Si hopping along Si¹⁺-Si¹⁺-O at a Si(111)/SiO2 interface, model A (entry 16: Si-Si 2.30 Å, Si-O-Si 135°) | PET-MAD (a learned potential) | formation energy relative to the atom in crystalline Si 3.53 eV | energy change in the hop -1.95 eV
substitutional boron impurity at the amorphous-Ti0.50Si0.50-on-Si contact (sample 7, atomic plane 2, Si site 4, first shell of 1 Ti and 4 Si) | r²SCAN (VASP, relaxed) | segregation energy from the bulk 0.0462 eV | shift of the electron barrier 0.171 eV | volume added by the dopant -11.3 Å³
C hopping along Si⁰-Si³⁺-O at a Si(110)/SiO2 interface, model H (entry 38: Si-Si 2.33 Å, Si-O-Si 137°) | r²SCAN (VASP, on a learned potential's structure) | energy change in the hop 4.51 eV | migration barrier 4.51 eV
a-Ti0.50(Si,Ge)0.50/Si0.5Ge0.5 junction doped with B at Ge site 5 of atomic plane 1 (neighbouring atoms: 4 Ti and 2 Ge, wide sample 9) | r²SCAN (VASP, relaxed) | segregation energy from the bulk 0.494 eV | shift of the electron barrier 0.0921 eV | volume added by the dopant -9.40 Å³
O-covered Pb monolayer on Pb/Y(0001) | PET-MAD (a learned potential) | O adsorption energy at 1/4 ML -2.58 eV | O adsorption energy from 1/4 to 1/2 ML -2.78 eV | O adsorption energy from 1/2 to 1 ML -2.36 eV | upright O vibration at 1/4 ML 248 cm⁻¹
+4%-strained Pt/Os/Re(0001) surface (one Pt layer) with adsorbed oxygen | the mean of r²SCAN and BEEF-vdW | O adsorption energy at 1/4 ML -0.951 eV | O adsorption energy from 1/4 to 1/2 ML -0.642 eV | O adsorption energy from 1/2 to 1 ML 0.252 eV | upright O vibration at 1/4 ML 405 cm⁻¹ | energy of swapping the top two layers under oxygen -0.032 eV/atom
wide sample 9 of the contact of amorphous Ti0.50(Si,Ge)0.50 on Si0.5Ge0.5 with Ge replaced by C at plane 2, site 5 (3 Ge and 1 Si neighbours) | a tunnelling model on HSE06 (VASP, unrelaxed) | log10 of the contact resistivity in Ω cm² -8.50
oxygen adsorbed on W(110) after dosing 1.5 L O2 at 200 K | PET-MAD (a learned potential) | adsorption energy of the last O atoms -4.90 eV | mean O adsorption energy -4.79 eV
S for Si in the film (site 1, with 2 Ti and 4 Si as neighbours) at a contact of amorphous Ti0.50Si0.50 on Si, wide sample 4 | r2SCAN | volume added by the dopant 4.56 Å³ | energy left once the dopant is taken out -0.020 eV | volume change left once the dopant is taken out, in size 2.0 Å³
interfacial Si diffusion step in Ge-substituted Si(001)/SiO2 model A (route Si³⁺–Ge–Si⁴⁺, Ge at the O position, across #1, θ(Si–O–Si) = 118°) | HSE06 | formation energy relative to the atom in crystalline Si 2.65 eV | energy change in the hop -0.538 eV | migration barrier 0.259 eV
the insertion of GeH2 into H3C-SiH3 | CCSD(T) (Psi4, jul-cc-pV(D+d)Z) | insertion barrier 92.57 kJ/mol | reaction energy -138.44 kJ/mol | singlet-triplet gap of the attacker 103.64 kJ/mol
Ru (11-23) GB with S at both interstitial site 2 and the large-volume substitutional site | PET-MAD (a learned potential) | segregation energy per defect -1.42 eV | boundary energy -0.0198 J/m² | excess volume 1.09 Å
Sb substituting for Si in atomic plane 4 of the interface between amorphous Ti0.33(Si,Ge)0.67 and Si0.5Ge0.5 (site 1, coordinated by 1 Ge and 3 Si, sample 4) | a tunnelling model on r²SCAN (VASP, unrelaxed) | log10 of the contact resistivity in Ω cm² -9.52
Σ3(112) grain boundary in Mo with O in hole 1 and O in hole 2 and S for its tight atom, in a 2-fold cell | PET-MAD (a learned potential, grain ang: 16, relaxed ang: 12) | segregation energy per defect -1.54 eV | boundary energy -2.44 J/m² | excess volume 1.03 Å
insertion SiH(SiH3) + H3C–SiH2SiH3 → H3C–SiH(SiH3)–SiH2SiH3 | CCSD(T) at the basis limit | insertion barrier 25.74 kJ/mol | reaction energy -233.04 kJ/mol | singlet-triplet gap of the attacker 64.17 kJ/mol
Sb-for-Si substitution at plane 4, site 1 (4-fold coordinated by Si) in a-Ti0.50Si0.50-on-Si contact sample 11 | r2SCAN | volume added by the dopant 8.86 Å³ | energy left once the dopant is taken out 0.00071 eV | volume change left once the dopant is taken out, in size 0.20 Å³